First-principles data

r2SCAN+rVV10 predicts that BaAg2GeTe3S (space group P1) has an incompressibility of 30 GPa.

r²SCAN gives Ru2GaSn (space group Fm-3m, no. 225) an incompressibility of 209 GPa.